| Formula | Symmetry | Case | Method | Result | lab value |
|---|---|---|---|---|---|
| HgAlSbTe | R3m | - | r2SCAN meta-GGA | ρ 6.155 g/cm^3; average nearest-neighbor distance 2.680 angstrom; unit-cell parameter a 4.477 angstrom; unit-cell parameter c 22.24 angstrom; ⟨dNN⟩ (Hg site, 4-fold coordination) 2.835 angstrom | - |
| Sc2GaN3 | C2/m | - | DFT (PBEsol) | ρ 5.259 g/cm^3; average nearest-neighbor distance 2.159 angstrom; unit-cell parameter a 10.31 angstrom; cell parameter along the b axis 3.115 angstrom; unit-cell parameter c 8.804 angstrom; β (conventional cell) 115.8 deg | - |
| Sn3GeTe4 | R3m | - | DFT (PBEsol) | ρ 6.455 g/cm^3; average nearest-neighbor distance 2.961 angstrom; unit-cell parameter a 8.778 angstrom; unit-cell parameter c 10.86 angstrom; average distance between Ge and its 6 nearest neighbours 3.123 angstrom; average distance between Sn and its 6 nearest neighbours 3.117 angstrom | - |
| Hf2Zr4Ni3Ru3 | I4/mmm | - | r2SCAN meta-GGA | ρ 9.913 g/cm^3; average nearest-neighbor distance 2.771 angstrom; unit-cell parameter a 4.557 angstrom; unit-cell parameter c 19.38 angstrom; average distance between Ru and its 8 nearest neighbours 2.793 angstrom; average distance between Ni and its 8 nearest neighbours 2.794 angstrom | - |
| Zr3STe5 | P3m1 | - | rVV10 | ρ 5.808 g/cm^3; average nearest-neighbor distance 2.860 angstrom; unit-cell parameter a 3.958 angstrom; unit-cell parameter c 19.89 angstrom; average distance from the Zr site to the atoms in its nearest-neighbour shell 2.863 angstrom | - |
| BaMoS4 | I41/a | - | r2SCAN meta-GGA | ρ 3.496 g/cm^3; average nearest-neighbor distance 2.364 angstrom; unit-cell parameter a 6.484 angstrom; unit-cell parameter c 16.34 angstrom; average distance from the S site to the atoms in its nearest-neighbour shell 2.188 angstrom | - |
| ZrVW | Imma | - | r2SCAN meta-GGA | ρ 10.34 g/cm^3; average nearest-neighbor distance 2.790 angstrom; unit-cell parameter a 5.273 angstrom; cell parameter along the b axis 5.327 angstrom; unit-cell parameter c 7.455 angstrom; ⟨dNN⟩ (W site, 12-fold coordination) 2.874 angstrom | - |
| Y3Zn2Al | P4/mmm | - | r2SCAN meta-GGA | ρ 5.127 g/cm^3; average nearest-neighbor distance 3.091 angstrom; unit-cell parameter a 3.559 angstrom; unit-cell parameter c 10.85 angstrom; ⟨dNN⟩ (Al site, 8-fold coordination) 3.132 angstrom | - |
| zinc-blende AlAs | - | biaxial ε∥ = +0.75%, (001) plane | r2SCAN meta-GGA | ρ 3.672 g/cm^3; average nearest-neighbor distance 2.464 angstrom; shortest As nearest-neighbour distance 2.464 angstrom; maximum first-shell bond length around arsenic 2.464 angstrom; strain perpendicular to the (001) plane -0.721 % | unstrained AlAs (cubic, F-43m): density = 3.76 g/cm³ (300 K) |
| KBeSb | P-6m2 | - | r2SCAN meta-GGA | ρ 3.375 g/cm^3; average nearest-neighbor distance 2.838 angstrom; unit-cell parameter a 4.215 angstrom; unit-cell parameter c 5.432 angstrom; ⟨dNN⟩ (Sb site, 3-fold coordination) 2.434 angstrom | - |
| Li2AgAuHfS4 | I222 | - | r2SCAN meta-GGA | ρ 5.253 g/cm^3; average nearest-neighbor distance 2.458 angstrom; unit-cell parameter a 5.913 angstrom; cell parameter along the b axis 6.061 angstrom; unit-cell parameter c 11.03 angstrom; ⟨dNN⟩ (Hf site, 4-fold coordination) 2.399 angstrom | - |
| WMoAl2 | Pmmm | - | r2SCAN meta-GGA | ρ 9.092 g/cm^3; average nearest-neighbor distance 2.703 angstrom; unit-cell parameter a 2.705 angstrom; cell parameter along the b axis 4.165 angstrom; unit-cell parameter c 5.411 angstrom; ⟨dNN⟩ (Al site, 12-fold coordination) 2.787 angstrom | - |
| BaCuP | I4_1md | - | DFT (PBEsol) | ρ 5.792 g/cm^3; average nearest-neighbor distance 2.660 angstrom; unit-cell parameter a 4.307 angstrom; unit-cell parameter c 14.33 angstrom; ⟨dNN⟩ (Cu site, 3-fold coordination) 2.438 angstrom | - |
| Sr2Ag3 | Immm | - | DFT (PBEsol) | ρ 6.314 g/cm^3; average nearest-neighbor distance 2.980 angstrom; unit-cell parameter a 4.831 angstrom; cell parameter along the b axis 5.724 angstrom; unit-cell parameter c 9.488 angstrom; average distance from the Ag site to the atoms in its nearest-neighbour shell 3.075 angstrom | - |
| La4CuAu2Ge | Pmm2 | - | DFT (PBEsol) | ρ 8.696 g/cm^3; average nearest-neighbor distance 2.959 angstrom; unit-cell parameter a 4.150 angstrom; cell parameter along the b axis 4.491 angstrom; unit-cell parameter c 11.12 angstrom; average distance between Au and its 9 nearest neighbours 3.092 angstrom | - |
| KSeBiS | Cm | - | DFT (PBEsol) | ρ 4.850 g/cm^3; average nearest-neighbor distance 2.688 angstrom; unit-cell parameter a 6.070 angstrom; cell parameter along the b axis 5.999 angstrom; unit-cell parameter c 6.754 angstrom; β (conventional cell) 90.77 deg | - |
| pyrite PtN2 | - | under uniaxial strain of -0.75% in the [001] direction | r2SCAN meta-GGA | ρ 13.31 g/cm^3; average nearest-neighbor distance 1.634 angstrom; shortest N nearest-neighbour distance 1.417 angstrom; maximum first-shell bond length around nitrogen 1.417 angstrom; strain averaged over the two transverse directions 0.087 % | - |
| Ba2RuRhGe2 | P-4m2 | - | DFT (PBEsol) | ρ 6.774 g/cm^3; average nearest-neighbor distance 2.749 angstrom; unit-cell parameter a 4.291 angstrom; unit-cell parameter c 8.305 angstrom; ⟨dNN⟩ (Ba site, 8-fold coordination) 3.322 angstrom | - |
| CdZnS2 | P-4m2 | - | r2SCAN meta-GGA | ρ 4.494 g/cm^3; average nearest-neighbor distance 2.399 angstrom; unit-cell parameter a 3.957 angstrom; unit-cell parameter c 5.709 angstrom; smallest separation between any cadmium atom and another atom 2.531 angstrom | - |
| InAl3AsSb3 | R3m | - | r2SCAN meta-GGA | ρ 4.535 g/cm^3; average nearest-neighbor distance 2.617 angstrom; unit-cell parameter a 4.345 angstrom; unit-cell parameter c 42.72 angstrom; ⟨dNN⟩ (In site, 4-fold coordination) 2.766 angstrom | - |
| Sc3GaInN5 | Imm2 | - | HSE06 hybrid DFT | ρ 5.776 g/cm^3; average nearest-neighbor distance 2.198 angstrom; unit-cell parameter a 3.156 angstrom; cell parameter along the b axis 4.510 angstrom; unit-cell parameter c 15.73 angstrom; average distance between Sc and its 6 nearest neighbours 2.234 angstrom | - |
| ThOHI | R-3m | - | r2SCAN+D3(BJ) | ρ 7.865 g/cm^3; average nearest-neighbor distance 2.534 angstrom; unit-cell parameter a 3.992 angstrom; unit-cell parameter c 34.50 angstrom; ⟨dNN⟩ (I site, 7-fold coordination) 3.263 angstrom | - |
| ZnAl2SiN4 | Pm | - | HSE06 hybrid DFT | ρ 4.071 g/cm^3; average nearest-neighbor distance 1.807 angstrom; unit-cell parameter a 4.979 angstrom; cell parameter along the b axis 3.052 angstrom; unit-cell parameter c 5.461 angstrom; β (conventional cell) 90.28 deg | - |
| TaNbCo4Al6 | I4/mmm | - | r2SCAN meta-GGA | ρ 7.151 g/cm^3; average nearest-neighbor distance 2.510 angstrom; unit-cell parameter a 4.007 angstrom; unit-cell parameter c 19.42 angstrom; ⟨dNN⟩ (Co site, 8-fold coordination) 2.450 angstrom | - |
| LaP2O4I | P4/mmm | - | r2SCAN meta-GGA | ρ 5.137 g/cm^3; average nearest-neighbor distance 2.217 angstrom; unit-cell parameter a 3.640 angstrom; unit-cell parameter c 9.560 angstrom; ⟨dNN⟩ (P site, 4-fold coordination) 1.959 angstrom | - |
| Mg2ZnSSe2 | Imm2 | - | r2SCAN meta-GGA | ρ 3.527 g/cm^3; average nearest-neighbor distance 2.434 angstrom; unit-cell parameter a 4.052 angstrom; cell parameter along the b axis 12.29 angstrom; unit-cell parameter c 5.750 angstrom; ⟨dNN⟩ (Mg site, 4-fold coordination) 2.531 angstrom | - |
| CaYAsS | R3m | - | r2SCAN meta-GGA | ρ 4.032 g/cm^3; average nearest-neighbor distance 2.871 angstrom; unit-cell parameter a 4.092 angstrom; unit-cell parameter c 20.11 angstrom; ⟨dNN⟩ (As site, 6-fold coordination) 2.885 angstrom | - |
| CsIrO2 | R-3m | - | r2SCAN meta-GGA | ρ 9.864 g/cm^3; average nearest-neighbor distance 2.326 angstrom; unit-cell parameter a 3.371 angstrom; unit-cell parameter c 18.33 angstrom; ⟨dNN⟩ (O site, 3-fold coordination) 2.117 angstrom | - |
| Cs2KCu3As2 | R-3m | - | r2SCAN meta-GGA | ρ 4.541 g/cm^3; average nearest-neighbor distance 2.842 angstrom; unit-cell parameter a 6.268 angstrom; unit-cell parameter c 20.81 angstrom; average distance between K and its 14 nearest neighbours 3.961 angstrom; average distance between Cs and its 14 nearest neighbours 3.719 angstrom | - |
| PbMg5Se6 | C2/m | - | r2SCAN meta-GGA | ρ 5.018 g/cm^3; average nearest-neighbor distance 2.712 angstrom; unit-cell parameter a 6.877 angstrom; cell parameter along the b axis 11.93 angstrom; unit-cell parameter c 6.869 angstrom; β (conventional cell) 109.5 deg | - |
| LiBaZnF6 | P312 | - | r2SCAN meta-GGA | ρ 4.113 g/cm^3; average nearest-neighbor distance 2.022 angstrom; unit-cell parameter a 5.214 angstrom; unit-cell parameter c 5.549 angstrom; ⟨dNN⟩ (Ba site, 6-fold coordination) 2.603 angstrom | - |
| Ti | Fddd | - | r2SCAN meta-GGA | ρ 4.621 g/cm^3; average nearest-neighbor distance 2.762 angstrom; unit-cell parameter a 2.859 angstrom; cell parameter along the b axis 5.149 angstrom; unit-cell parameter c 9.346 angstrom; ⟨dNN⟩ (Ti site, 10-fold coordination) 2.854 angstrom | Ti (hexagonal, P63/mmc): density = 4.54 g/cm³ |